{"formula": "B-Nb2O5", "sg": "C2/c", "case": "Bi on Nb's site", "xc": "DD-RSH-CAM", "distance from the Bi atom to its nearest neighbour, O (charge +1) [Å]": 2.01, "displacement of the Bi atom from the lattice site (charge +1) [Å]": 0.21, "distance from the Bi atom to its nearest neighbour, O (charge 0) [Å]": 1.98, "displacement of the Bi atom from the lattice site (charge 0) [Å]": 0.10, "distance from the Bi atom to its nearest neighbour, O (charge -2) [Å]": 2.11, "displacement of the Bi atom from the lattice site (charge -2) [Å]": 0.11}